Simulation summary

compound & method & remark & result \\
\hline
interface between CoRh and a-ZrO$_{2}$ & r2SCAN with HSE06 band edges & a learned potential made the glass; doubtful & φ$_{Bp}$ 3.23 eV \\
P6$_{3}$/mmc Sr(10$\bar{1}$0)/P$\bar{3}$m1 CaMg$_{2}$Bi$_{2}$(10$\bar{1}$1) interface & r2SCAN+rVV10 & this method failed a lab check: work of separation & work of interfacial separation 0.684 J/m² \\
Pm-3m Cu3Au(111) on Pnma BeAl2O4(100) & r2SCAN+rVV10 with HSE06 band edges & this method failed a lab check: a barrier's change between two metals on one substrate & φ$_{Bn}$ 5.41 eV; φ$_{Bp}$ 3.00 eV \\
P-4m2 InGaAs2(001) [zincblende (100)] on C2/m Ga2O3(100) & r2SCAN+rVV10 with HSE06 band edges & - & valence-band offset (InGaAs$_{2}$ minus Ga$_{2}$O$_{3}$) 3.44 eV; conduction-band offset (InGaAs$_{2}$ minus Ga$_{2}$O$_{3}$) -0.165 eV \\
R-3m RbLaSe2(0001) on P-3m1 Pr2O3(01-11), fit 2 & r2SCAN+rVV10 with HSE06 band edges & 4f levels left out & valence-band offset (RbLaSe$_{2}$ minus Pr$_{2}$O$_{3}$) 2.94 eV; conduction-band offset (RbLaSe$_{2}$ minus Pr$_{2}$O$_{3}$) 0.610 eV \\
P4/mmm MnPt(110) on Cmce BaB2Se6(001) & r2SCAN+rVV10 & - & shortest film–substrate distance 2.53 Å; interface dipole Δ -0.785 eV \\
Fm-3m HfN(100) on Pnma TiB(210) & r2SCAN+rVV10 & - & work of interfacial separation 3.92 J/m²; shortest film–substrate distance 2.30 Å; CPD -1.92 eV \\
Immm Nb3B4(101) on P-3m1 La2O2Se(0001) & r2SCAN+rVV10 & - & shortest film–substrate distance 1.98 Å; interface dipole Δ 1.32 eV \\
P6$_{3}$mc ZnO(10$\bar{1}$0)/Cmc2$_{1}$ Si$_{2}$N$_{2}$O(110) interface & r2SCAN+rVV10 & - & work of interfacial separation 2.00 J/m²; shortest film–substrate distance 1.65 Å; interface dipole Δ -0.331 eV \\
Cmcm SrSn(001) on I41/a CaWO4(101) & r2SCAN+rVV10 & this method failed a lab check: work of separation & work of interfacial separation 1.10 J/m² \\
corundum-structured In$_{2}$O$_{3}$(0001)–Rh(001) interface & r2SCAN+rVV10 with HSE06 band edges & - & φ$_{Bn}$ -0.175 eV \\
Fddd RuAl$_{2}$(001)/I$\bar{4}$2m Cu$_{2}$WS$_{4}$(001) interface & r2SCAN+rVV10 & - & work of interfacial separation 0.828 J/m²; shortest film–substrate distance 2.38 Å; interface dipole Δ -0.265 eV \\
β-AlGaO$_{3}$/β-Ga$_{2}$O$_{3}$ interface, strained to β-AlGaO$_{3}$ ($\bar{2}$01) & a dielectric-dependent hybrid with spin–orbit coupling & - & conduction-band offset (β-Ga$_{2}$O$_{3}$ minus β-AlGaO$_{3}$) -0.870 eV; calculated band gap E$_{g}$ of β-AlGaO$_{3}$ 6.33 eV; calculated band gap E$_{g}$ of β-Ga$_{2}$O$_{3}$ 5.24 eV \\
P-3m1 Hf2N2S(01-11) on R-3m CaCN2(01-12) & r2SCAN+rVV10 & - & work of interfacial separation 1.06 J/m²; shortest film–substrate distance 2.31 Å; interface dipole Δ 1.65 eV \\
Fm$\bar{3}$m Ag(111)/P6$_{3}$/mmc ScAl$_{3}$C$_{3}$(0001) interface & r2SCAN+rVV10 & - & shortest film–substrate distance 2.73 Å; interface dipole Δ 2.12 eV \\
Pm$\bar{3}$m RuAl(110)/I4/mmm Bi$_{2}$O$_{2}$Te(103) Schottky contact & r2SCAN+rVV10 with HSE06 band edges & this method failed a lab check: a barrier's change between two metals on one substrate & φ$_{Bp}$ 0.496 eV \\